First-principles data

LaPd₉Zr₂ (P4/mmm, no. 123); DFT-r2SCAN; interband ε2 (0.5 eV) 10; interband ε2 (0.75 eV) 4.2; interband ε2 (1 eV) 4.4; interband ε2 (1.25 eV) 11; interband ε2 (1.5 eV) 16; interband ε2 (2 eV) 35
TaAs₂ (tantalum diarsenide) (C2/m, no. 12); DFT-r2SCAN; interband ε2 (3 eV) 19; interband ε2 (5 eV) 18
GeIn₂Sr (P2₁/m, no. 11); DFT-r2SCAN; interband ε2 (0.5 eV) 52; interband ε2 (0.75 eV) 37; interband ε2 (1 eV) 30; interband ε2 (1.25 eV) 27; interband ε2 (1.5 eV) 25; interband ε2 (2 eV) 24
Fe2Pt (Immm); DFT-r2SCAN; interband ε2 (0.5 eV) 41; interband ε2 (0.75 eV) 33; interband ε2 (1 eV) 26; interband ε2 (1.25 eV) 27; interband ε2 (1.5 eV) 26; interband ε2 (2 eV) 23
HgIn₂Y (P4/mmm, no. 123); DFT-r2SCAN; interband ε2 (0.5 eV) 21; interband ε2 (0.75 eV) 45; interband ε2 (1 eV) 61; interband ε2 (1.25 eV) 67; interband ε2 (1.5 eV) 45; interband ε2 (2 eV) 23
Co₂MgNb (Fm3̄m, no. 225); DFT-r2SCAN; interband ε2 (3 eV) 22; interband ε2 (5 eV) 6.5
Ir₃Zn (I4/mmm, no. 139); DFT-r2SCAN; interband ε2 (0.5 eV) 51; interband ε2 (0.75 eV) 67; interband ε2 (1 eV) 59; interband ε2 (1.25 eV) 52; interband ε2 (1.5 eV) 48; interband ε2 (2 eV) 36
Ir₃MgSi₇ (R3̄c, no. 167); DFT-r2SCAN; interband ε2 (3 eV) 16; interband ε2 (5 eV) 17
AgAu₅Sb₆ (C2/m, no. 12); DFT-r2SCAN; interband ε2 (0.5 eV) 133; interband ε2 (0.75 eV) 62; interband ε2 (1 eV) 32; interband ε2 (1.25 eV) 24; interband ε2 (1.5 eV) 23; interband ε2 (2 eV) 16
MgPt₃Si (Cm, no. 8); DFT-r2SCAN; interband ε2 (0.5 eV) 64; interband ε2 (0.75 eV) 51; interband ε2 (1 eV) 41; interband ε2 (1.25 eV) 35; interband ε2 (1.5 eV) 31; interband ε2 (2 eV) 21
PtSi (P4/nmm); DFT-r2SCAN; interband ε2 (0.5 eV) 19; interband ε2 (0.75 eV) 20; interband ε2 (1 eV) 21; interband ε2 (1.25 eV) 19; interband ε2 (1.5 eV) 17; interband ε2 (2 eV) 17
Heusler AlNi₂V; DFT-r2SCAN; interband ε2 (0.5 eV) 61; interband ε2 (0.75 eV) 42; interband ε2 (1 eV) 26; interband ε2 (1.25 eV) 22; interband ε2 (1.5 eV) 17; interband ε2 (2 eV) 16
ordered RhGe₀.₂₅Si₀.₇₅ (Pm, no. 6); DFT-r2SCAN; interband ε2 (3 eV) 18; interband ε2 (5 eV) 11
Bi₂CdGe (I4̄2d, no. 122); r2SCAN+rVV10; interband ε2 (3 eV) 14; interband ε2 (5 eV) 7.5
ScZr5 (P-62m); DFT-r2SCAN; interband ε2 (3 eV) 16; interband ε2 (5 eV) 7.6
IrRuZn₆ (Pmm2, no. 25); DFT-r2SCAN; interband ε2 (3 eV) 13; interband ε2 (5 eV) 11